| Crystal | Symmetry | System | Theory | Remark | Result |
|---|---|---|---|---|---|
| MgCd2Zn2Te5 | I-4m2 | - | DFT-PBEsol | - | harmonic mean of the directional hole effective masses 0.217 m₀; G<sub>H</sub> 16.33 GPa; E<sub>Hill</sub> 43.51 GPa; elastic stiffness coefficient c<sub>11</sub> 69.93 GPa; elastic stiffness coefficient c<sub>12</sub> 23.31 GPa |
| AlSc<sub>3</sub>O<sub>6</sub> | R3 | - | DFT-PBEsol | doubtful | harmonic mean of the directional hole effective masses 1.356 m₀ |
| Cs<sub>6</sub>Au<sub>4</sub>BrCl | I4/mmm | - | r2SCAN+D3(BJ) | - | harmonic mean of the directional hole effective masses 0.403 m₀; maximum zone-centre vibrational frequency of the computational cell 109.6 cm⁻¹ |
| Ba<sub>3</sub>S<sub>2</sub>Se | P-3m1 | - | revTPSS | - | harmonic mean of the directional hole effective masses 0.585 m₀ |
| InGa<sub>3</sub>Se<sub>4</sub>I<sub>4</sub> | P1 | - | HSE06+D3(BJ) | - | harmonic mean of the directional hole effective masses 0.542 m₀; G<sub>H</sub> 10.32 GPa; E<sub>Hill</sub> 26.06 GPa; maximum zone-centre vibrational frequency of the computational cell 282.1 cm⁻¹; excess enthalpy over a mechanical mixture of C2/m GaSeI and C2/m InSeI 4.271 meV per atom; Poisson's ratio (Hill) 0.263 |
| FrK2I2Cl | Cm | - | DFT-PBEsol | doubtful | harmonic mean of the directional hole effective masses 1.646 m₀ |
| BaCdSe<sub>2</sub> | P6<sub>3</sub>/mmc | - | DFT-r2SCAN | - | harmonic mean of the directional hole effective masses 0.397 m₀ |
| Ra<sub>3</sub>BaO<sub>4</sub> | Cmmm | - | optB86b-vdW | doubtful | harmonic mean of the directional hole effective masses 0.913 m₀ |
| LiBeP | P4/nmm | [001] axis strained by +1.5%, remaining dimensions unchanged | PBEsol+D3(BJ) | - | harmonic mean of the directional hole effective masses 0.346 m₀; energy relative to the unstrained structure 0.975 meV per atom; axial stress under uniaxial loading (tensile positive) 1.903 GPa |
| AgSn<sub>2</sub>Br<sub>5</sub> | C2/c | - | DFT-r2SCAN | - | harmonic mean of the directional hole effective masses 1.309 m₀ |
| Zn<sub>6</sub>S<sub>3</sub>SeTe<sub>2</sub> | P3m1 | - | MGGAC | - | harmonic mean of the directional hole effective masses 0.391 m₀ |
| ordered Cs<sub>1.5</sub>Li<sub>1.5</sub>Bi | R-3m | - | SCAN+rVV10 | - | harmonic mean of the directional hole effective masses 1.212 m₀ |
| Mg<sub>2</sub>PdO<sub>4</sub> | Cmmm | - | SCAN+rVV10 | - | harmonic mean of the directional hole effective masses 1.893 m₀ |
| SiAsN | P2<sub>1</sub>3 | - | DFT-PBEsol | - | harmonic mean of the directional hole effective masses 0.353 m₀; excess enthalpy over a mechanical mixture of Pa-3 SiN<sub>2</sub> and Pa-3 SiAs<sub>2</sub> 403.0 meV per atom |
| Cs5AgO2Te | P4/mmm | - | r2SCAN+D4 | doubtful | harmonic mean of the directional hole effective masses 1.740 m₀ |
| Cs<sub>2</sub>KInI<sub>4</sub> | P2/m | - | DFT-PBEsol | doubtful | harmonic mean of the directional hole effective masses 1.097 m₀ |
| SrTiP2O8 | P-3, no. 147 | - | HISS+SOC | doubtful | harmonic mean of the directional hole effective masses 1.856 m₀ |
| SrAlGaSe4 | Ama2, no. 40 | - | MS2 | doubtful | harmonic mean of the directional hole effective masses 0.742 m₀ |
| Sr<sub>3</sub>ZnN<sub>2</sub>O | P4/mmm | - | TM | - | harmonic mean of the directional hole effective masses 0.665 m₀ |
| ordered Sn<sub>0.25</sub>Ge<sub>0.125</sub>Si<sub>0.625</sub> | Cmm2 | - | r2SCAN+SOC | - | harmonic mean of the directional hole effective masses 0.150 m₀ |
| ordered Na<sub>2</sub>Se<sub>0.75</sub>S<sub>0.25</sub> | Pm-3m | - | mBJ | doubtful | harmonic mean of the directional hole effective masses 1.536 m₀ |
| PbZn<sub>3</sub>O<sub>4</sub> | P-4m2 | - | vdW-DF2 | - | harmonic mean of the directional hole effective masses 2.302 m₀ |
| Sc<sub>7</sub>InO<sub>12</sub> | Pm | - | r2SCAN+D3(BJ)-ATM | doubtful | harmonic mean of the directional hole effective masses 1.109 m₀ |
| AgBiF<sub>4</sub> | P4/mmm | - | DFT-r2SCAN | doubtful | harmonic mean of the directional hole effective masses 5.565 m₀ |
| Lu3O4Br | P4/mmm | - | r2SCAN+D3(BJ)-ATM | - | harmonic mean of the directional hole effective masses 1.179 m₀ |
| VIn3O4Cl4 | Fmm2 | - | BEEF-vdW | doubtful | harmonic mean of the directional hole effective masses 3.264 m₀ |
| SrZrO<sub>2</sub>Te | P4mm | - | TASK | doubtful | harmonic mean of the directional hole effective masses 0.823 m₀ |
| K3NaZn2Se4 | Cm | - | BLYP | - | harmonic mean of the directional hole effective masses 0.887 m₀ |
| Pb2ZnS3 | Cmcm | - | DFT-PBEsol | - | harmonic mean of the directional hole effective masses 0.352 m₀ |
| GaAlS<sub>2</sub>Se | Cm | - | DFT-r2SCAN | - | harmonic mean of the directional hole effective masses 1.051 m₀ |
| FrKBr<sub>2</sub> | R-3m | - | DFT-r2SCAN | - | harmonic mean of the directional hole effective masses 1.421 m₀ |
| Pb<sub>2</sub>MgSSe<sub>2</sub> | Imm2 | - | DFT (LDA) | - | harmonic mean of the directional hole effective masses 0.213 m₀ |